PET-OMat-S (machine-learned potential) run on tetragonal gallium aluminum nitride GaAlN2 (I-42d), (001) plane strained biaxially by -1.5% finished: total energy per atom referenced to zero strain = 4.528 meV/atom, mean biaxial stress (tension positive) = -4.402 GPa
r2SCAN+SOC run on trigonal indium gallium aluminum nitride InGa2Al3N6 (P3m1) finished: mean atomic volume = 11.5 Å³/atom
LDA run on orthorhombic Mo2RhPt intermetallic (Pmmm) (remark: doubtful: it includes the strain energy of another functional's geometry) finished: ΔH_f = -0.26 eV per atom
mBEEF run on Sr2Cd3O5 (Immm), on the lattice of Sr2Zn3O5 finished: density of states within about 0.2 eV of the Fermi energy = 0.071 states/eV per atom
PET-MAD-S 1.6 (machine-learned potential) run on tetragonal NbW3 intermetallic (P4/mmm) finished: bulk modulus B_0 = 201 GPa
HISS run on orthorhombic tungsten chromium boride WCrB2 (Amm2) finished: density of states within about 0.2 eV of the Fermi energy = 0.320 states/eV per atom, average Fermi velocity = 6.430 10⁵ m/s
AM05 run on monoclinic Cs1 Nb1 Rb2 Se3 Te1 (Cm), under uniaxial strain of +1% in the [010] direction finished: total energy per atom referenced to zero strain = 0.121 meV/atom, axial stress under uniaxial loading (tensile positive) = 0.116 GPa
r2SCAN+SOC run on orthorhombic La2NiZn intermetallic (Amm2), (001) plane strained biaxially by -1.5% finished: density of states within about 0.2 eV of the Fermi energy = 0.896 states/eV per atom, average Fermi velocity = 2.465 10⁵ m/s
r2SCAN run on Cd2Zn3Se5 (R3m), on the lattice of Mg2Zn3Se5 finished: mean NN distance = 2.472 Å, avg. NN distance at the Cd site (4 neighbors) = 2.582 Å
r2SCAN run on tetragonal MgCu2Zn intermetallic (P4/mmm) finished: density of states within about 0.2 eV of the Fermi energy = 0.252 states/eV per atom, isotropically averaged Drude plasma energy = 8.987 eV, intraband plasma energy for polarisation parallel to the basal plane = 8.960 eV, intraband plasma energy for polarisation parallel to the c axis = 9.041 eV, directionally averaged resistivity–mean free path product = 7.824 10⁻¹⁶ Ω m², (ρλ)_ab = 7.771 10⁻¹⁶ Ω m²
PET-OMat-S (machine-learned potential) run on Ru2Ni4AlGe5 (I4/mmm) finished: lowest q = 0 optical phonon frequency ν_opt (minus sign if imaginary) = -42.14 cm⁻¹
HSEsol run on orthorhombic CoCuPt8 intermetallic (Cmmm) finished: theoretical band gap = 0.00 eV
PBEsol run on orthorhombic Pd5In intermetallic (Cmmm) finished: theoretical band gap = 0.00 eV
HSE06 run on cubic cesium gold lead fluoride Cs2AuPbF6 (Fm-3m) (remark: without LO-TO splitting) finished: highest phonon wavenumber at q = 0 (without LO–TO splitting) = 267 cm⁻¹
M06-2X run on Sr2SeS2 (C2/m) finished: theoretical lowest direct band-gap energy E_dir = 4.473 eV
SCAN+rVV10 run on D019 Fe3Sn, (0001) in-plane biaxial strain of +2.4%, no out-of-plane cell relaxation finished: theoretical band gap = 0.00 eV
LDA run on tetragonal titanium tantalum antimonide Ti2TaSb (P4/mmm) finished: density of states within about 0.2 eV of the Fermi energy = 0.691 states/eV per atom, average Fermi velocity = 3.483 10⁵ m/s
r2SCAN run on rhombohedral sodium rubidium thallium fluoride NaRb2TlF6 (R-3) finished: static ε_r = 8.6
r2SCAN run on WNbS2Se2 (R3m) (remark: doubtful: it includes the strain energy of another functional's geometry) finished: ΔH_f = -0.91 eV per atom
PBEsol run on tetragonal magnesium cadmium zinc sulfide MgCdZn2S4 (I-42m), under uniaxial strain of -0.75% in the [110] direction finished: theoretical band gap = 1.98 eV
vdW-DF-cx run on rhombohedral As2 In5 N2 Sb1 (R3m) finished: mean atomic volume = 24.5 Å³/atom
r2SCAN+SOC run on tetragonal V3Al intermetallic (P4/mmm) finished: density of states within about 0.2 eV of the Fermi energy = 0.696 states/eV per atom, average Fermi velocity = 3.005 10⁵ m/s
PBEsol run on cubic lithium zinc antimonide LiZnSb (F-43m) (remark: without LO-TO splitting) finished: highest phonon wavenumber at q = 0 (without LO–TO splitting) = 291 cm⁻¹
PBEsol run on orthorhombic Ag1 As2 Cu1 Ga4 S4 (C222) finished: aggregate shear-wave velocity V_S = 2.548 km/s, θ_D from elastic constants = 309.3 K
LDA run on tetragonal copper mercury oxide Cu2HgO4 (I41/amd) (remark: doubtful: it includes the strain energy of another functional's geometry) finished: ΔH_f = -0.57 eV per atom
PBEsol run on rhombohedral As3 Ga4 In1 Sb2 (R3m) finished: theoretical band gap = 0.00 eV
PET-OMat-S (machine-learned potential) run on Cd2SiS4 (I-42m), +1% uniaxial strain along [100] finished: total energy per atom referenced to zero strain = 0.225 meV/atom, axial stress under uniaxial loading (tensile positive) = 0.281 GPa
SOGGA run on trigonal SrLaPt2Ga2 intermetallic (P-3m1) finished: ΔH_f = -0.84 eV per atom
PBEsol run on VMoF6 (R-3), +2.25% uniaxial strain along [11-20], other dimensions held finished: lowest q = 0 optical phonon frequency ν_opt (minus sign if imaginary) = 96.64 cm⁻¹
HISS+SOC run on Zr3Si3N8 (R-3m) finished: theoretical band gap = 2.67 eV
r2SCAN+D3(BJ)-ATM run on rhombohedral C1 Cd1 N2 (R-3m), (0001) in-plane biaxial strain of +1%, no out-of-plane cell relaxation finished: total energy per atom referenced to zero strain = 1.497 meV/atom, mean biaxial stress (tension positive) = 1.789 GPa
r2SCAN run on monoclinic As2 Ba1 Ge1 O8 (C2/m) finished: mean atomic volume = 14.0 Å³/atom